DFT results

formula, space group, system, method, result
Zr3Cr3Si5Sn, Immm, -, PBE, formation energy -0.49 eV/atom
platinum(IV) sulfide (PtS2), -, "2D sheet, on the lattice of PtSe2", PBEsol, electron affinity 4.83 eV
EuZn2CSe, P3m1, -, MACE-MPA-0 (machine-learned potential), bulk modulus 76 GPa
trigonal Al4TeSe2S, P3m1, -, PBE0@PBE, calculated band gap 1.87 eV